PBE-D3 gives HF with trifluoroacetic acid, 250 °C, 2000 Pa (remark: the pressure is the additive's, beside 1,000 Pa of HF) a transition state energy E_TS with the helper molecule on nitride of -0.64 eV, a fraction of the nitride etch rate due to the additive of 0.74, a saddle-point energy on oxide with the helper molecule of 0.03 eV, a log₁₀(nitride etch rate, nm/min) of 0.03 and a common logarithm of the selectivity for the nitride of 3.50.